First-principles data

crystal; symmetry; system; theory; surface formation energy [J m-2]
CdZn7In8P8S8; P1; (-135) surface; r2SCAN meta-GGA; 0.58
NaAcS2; R-3m; (10-14) surface; r2SCAN meta-GGA; 0.44
Hg8Bi; P-1; (11-2) surface; r2SCAN meta-GGA; 0.24
Ir3Si2; P-3m1; (10-12) surface; r2SCAN meta-GGA; 2.28